Simulation summary

crystal; case; functional; remark; molecular adsorption energy (negative if bound) [eV]
amorphous SiO₂ with 4.1 OH per 100 Å² of surface; "Mo(CO)6 adsorbed on a full inhibitor layer of bis(dimethylamino)dimethylsilane (bound by SiMe2(NMe2)2 + H* → SiC4H12N* + C2H7N; 2.1 per nm²), slab cell with a surface area of 1.45 nm²"; HSE06-D3(BJ)//r2SCAN+rVV10; "not checked against measurements; one patch of a glass that a learned potential made; the slab has a lower form"; -0.60